Calculated properties

We ran r²SCAN+rVV10 on amorphous (Al2O3)0.72(Ta2O5)0.28 (remark: a learned potential made the glass) and found that its harmonic heat capacity (100 K) is 0.165 J/(g K), its harmonic heat capacity (150 K) is 0.265 J/(g K), its harmonic heat capacity (200 K) is 0.351 J/(g K), its harmonic heat capacity (250 K) is 0.420 J/(g K), its harmonic heat capacity (300 K) is 0.475 J/(g K) and its harmonic heat capacity (400 K) is 0.550 J/(g K).
When amorphous Zr0.56Hf0.37La0.07O1.087N0.585 is calculated with r²SCAN+rVV10 (remark: a learned potential made the glass), the harmonic heat capacity (100 K) is 0.139 J/(g K), the harmonic heat capacity (150 K) is 0.209 J/(g K), the harmonic heat capacity (200 K) is 0.264 J/(g K), the harmonic heat capacity (250 K) is 0.304 J/(g K), the harmonic heat capacity (300 K) is 0.333 J/(g K) and the harmonic heat capacity (400 K) is 0.371 J/(g K).
When amorphous Ga20Ge44Se36 is calculated with r²SCAN+rVV10 (remark: a learned potential made the glass), the harmonic heat capacity (100 K) is 0.222 J/(g K), the harmonic heat capacity (150 K) is 0.272 J/(g K), the harmonic heat capacity (200 K) is 0.297 J/(g K), the harmonic heat capacity (250 K) is 0.309 J/(g K), the harmonic heat capacity (300 K) is 0.317 J/(g K) and the harmonic heat capacity (400 K) is 0.325 J/(g K).
We ran r2SCAN meta-GGA on amorphous Co68Si20B12 (remark: a learned potential made the glass; some cells are partly ordered) and found that its harmonic heat capacity (100 K) is 0.226 J/(g K), its harmonic heat capacity (150 K) is 0.329 J/(g K), its harmonic heat capacity (200 K) is 0.392 J/(g K), its harmonic heat capacity (250 K) is 0.431 J/(g K), its harmonic heat capacity (300 K) is 0.456 J/(g K) and its harmonic heat capacity (400 K) is 0.486 J/(g K).
When amorphous (TiO2)0.496(Bi2O3)0.233(Ta2O5)0.18(La2O3)0.09 is calculated with r²SCAN+rVV10 (remark: a learned potential made the glass), the harmonic heat capacity (500 K) is 0.381 J/(g K) and the harmonic heat capacity (600 K) is 0.393 J/(g K).
When amorphous Ge39P12Se27S22 is calculated with r²SCAN+rVV10 (remark: a learned potential made the glass), the harmonic heat capacity (500 K) is 0.400 J/(g K) and the harmonic heat capacity (600 K) is 0.404 J/(g K).
When amorphous Si46B15C11N28 (at.%, 2.865 g/cm3) is calculated with r²SCAN+rVV10 (remark: a learned potential made the glass), the harmonic heat capacity (100 K) is 0.187 J/(g K), the harmonic heat capacity (150 K) is 0.352 J/(g K), the harmonic heat capacity (200 K) is 0.504 J/(g K), the harmonic heat capacity (250 K) is 0.634 J/(g K), the harmonic heat capacity (300 K) is 0.741 J/(g K) and the harmonic heat capacity (400 K) is 0.898 J/(g K).
We ran r2SCAN meta-GGA on amorphous Co55Nb20Hf10Si15 (remark: a learned potential made the glass) and found that its harmonic heat capacity (500 K) is 0.330 J/(g K) and its harmonic heat capacity (600 K) is 0.333 J/(g K).
We ran r²SCAN+rVV10 on amorphous Si70Al30 oxynitride with 67% N (remark: a learned potential made the glass) and found that its harmonic heat capacity (500 K) is 0.971 J/(g K) and its harmonic heat capacity (600 K) is 1.04 J/(g K).
When amorphous (TiO2)0.78(ZrO2)0.22 is calculated with r²SCAN+rVV10 (remark: a learned potential made the glass), the harmonic heat capacity (100 K) is 0.219 J/(g K), the harmonic heat capacity (150 K) is 0.358 J/(g K), the harmonic heat capacity (200 K) is 0.468 J/(g K), the harmonic heat capacity (250 K) is 0.552 J/(g K), the harmonic heat capacity (300 K) is 0.613 J/(g K) and the harmonic heat capacity (400 K) is 0.692 J/(g K).
We ran r²SCAN+rVV10 on amorphous Hf0.85Lu0.09Sr0.06O0.758N0.758 (remark: a learned potential made the glass) and found that its harmonic heat capacity (500 K) is 0.288 J/(g K) and its harmonic heat capacity (600 K) is 0.297 J/(g K).
We ran r²SCAN+rVV10 on amorphous Al70Hf13Si9La8 oxynitride with 7% N (remark: a learned potential made the glass) and found that its harmonic heat capacity (500 K) is 0.670 J/(g K) and its harmonic heat capacity (600 K) is 0.704 J/(g K).
We ran r²SCAN+rVV10 on amorphous C56H44 (at.%, 2.308 g/cm3) (remark: a learned potential made the glass; the glass is under strong stress) and found that its harmonic heat capacity (100 K) is 0.130 J/(g K), its harmonic heat capacity (150 K) is 0.285 J/(g K), its harmonic heat capacity (200 K) is 0.464 J/(g K), its harmonic heat capacity (250 K) is 0.658 J/(g K), its harmonic heat capacity (300 K) is 0.863 J/(g K) and its harmonic heat capacity (400 K) is 1.26 J/(g K).
We ran r²SCAN+rVV10 on amorphous (Al2O3)0.308(SiO2)0.462(Y2O3)0.231 (remark: a learned potential made the glass) and found that its harmonic heat capacity (500 K) is 0.765 J/(g K) and its harmonic heat capacity (600 K) is 0.804 J/(g K).
We ran r²SCAN+rVV10 on amorphous (HfO2)0.337(ZrO2)0.281(TiO2)0.258(Al2O3)0.124 (remark: a learned potential made the glass) and found that its harmonic heat capacity (500 K) is 0.516 J/(g K) and its harmonic heat capacity (600 K) is 0.536 J/(g K).
When amorphous W59Mo31B10 is calculated with r2SCAN meta-GGA (remark: a learned potential made the glass; some cells are partly ordered), the harmonic heat capacity (100 K) is 0.111 J/(g K), the harmonic heat capacity (150 K) is 0.137 J/(g K), the harmonic heat capacity (200 K) is 0.151 J/(g K), the harmonic heat capacity (250 K) is 0.159 J/(g K), the harmonic heat capacity (300 K) is 0.164 J/(g K) and the harmonic heat capacity (400 K) is 0.170 J/(g K).